Task: estimate the DFT-r2SCAN result for interstitially incorporated Au in amorphous SiO2 (charge +2, mean over cells' lowest sites) (remark: a learned potential made the glass).
Answer: Bader charge of Au 1.01 e and net spin moment 1 μB

Task: estimate the DFT-r2SCAN result for an O atom (bonded to 1 Ga and 2 Zn; 2.74 Å from the defect) at an O vacancy (charge 0; the missing O was bonded to 1 Ga and 2 Zn; nearest metals Ga at 1.5 Å, Zn at 1.6 Å, Zn at 1.8 Å, Zn at 2.9 Å and Zn at 3.8 Å) in amorphous ternary oxide containing gallium and zinc in a mole ratio of 1 to 1 (remark: such values missed their lab check; a learned potential made the glass).
Answer: quadrupole coupling C_Q of ¹⁷O 4.98 MHz and field-gradient asymmetry η 0.62

Task: estimate the r²SCAN on r²SCAN+rVV10 geometries result for 2H-MoS2:Si (P63/mmc, [Si] = 7.7×10²⁰ cm⁻³, 2.08% of S sites) (bulk layered crystal, periodic array of neutral dopants, at the undoped r2SCAN+rVV10 lattice, no spin-orbit coupling) (remark: not checked against measurements).
Answer: shift of the conduction band edge on doping (aligned at the host's cores) 0.014 eV, spectral weight kept by the conduction band edge 95 % and share of the conduction band edge on Si 0.1 %

Q: What does DFT-PBEsol give for GaSb (space group F-43m) (in shear on (001) along [110], other stresses relaxed)?
A: The true shear stress (at 1.4% shear strain) is 0.56 GPa, the true shear stress (at 3.5% shear strain) is 1.37 GPa, the true shear stress (at 7% shear strain) is 2.66 GPa, the true shear stress (at 10.5% shear strain) is 3.80 GPa, the true shear stress (at 14% shear strain) is 4.77 GPa and the true shear stress (at 17.5% shear strain) is 5.63 GPa.